{"formula": "Ag2SO3", "sg": "P21/c", "case": "(001) surface, 14.1 Å film", "xc": "rVV10", "ionization energy [eV]": 6.16}
{"formula": "AlAsSiS", "case": "In_Al in a sheet, 1-in-12 replacement", "xc": "DFT-HSE06", "remark": "doubtful", "ionization energy [eV]": 6.25}
{"formula": "Ca2NF", "sg": "Fd-3m", "case": "(001) surface, 4.9 Å film", "xc": "DFT-r2SCAN", "ionization energy [eV]": 2.85}
{"formula": "Pb2SO4F2", "sg": "C2/c", "case": "(001) surface, 8.2 Å film", "xc": "DFT-r2SCAN", "ionization energy [eV]": 6.29}
{"formula": "(10-11) Cu2MgSe2 surface", "sg": "R-3m", "case": "10.0-Å-thick slab", "xc": "DFT-HSE06", "ionization energy [eV]": 5.48}
{"formula": "(10-10) NiAs-type BaO surface", "case": "9.7-Å-thick slab", "expt.": "BaO (Fm-3m): ionisation energy 5 eV (photoemission threshold)", "xc": "HISS", "ionization energy [eV]": 2.75}
{"formula": "(010) Pb3S2Se surface", "sg": "P21/m", "case": "8.4-Å-thick slab", "xc": "MS2", "ionization energy [eV]": 4.71}
{"formula": "(001) AuKS3 surface", "sg": "C2/c", "case": "10.3-Å-thick slab", "xc": "DFT-r2SCAN", "ionization energy [eV]": 5.09}
{"formula": "(110) In2ScYN4 surface", "sg": "P4mm", "case": "9.4-Å-thick slab", "xc": "DFT (LDA)", "ionization energy [eV]": 4.26}
{"formula": "(010) In2Ti3Se6 surface", "sg": "C2/m", "case": "5.3-Å-thick slab", "xc": "DFT-r2SCAN", "ionization energy [eV]": 4.67}
{"formula": "CaZnPH", "sg": "P63mc", "case": "(11-20) surface, 6.0 Å film", "xc": "DFT-HSE06", "ionization energy [eV]": 4.75}
{"formula": "(010) AuSbS2 surface", "sg": "P-1", "case": "11.6-Å-thick slab", "xc": "DFT-PBEsol", "ionization energy [eV]": 5.24}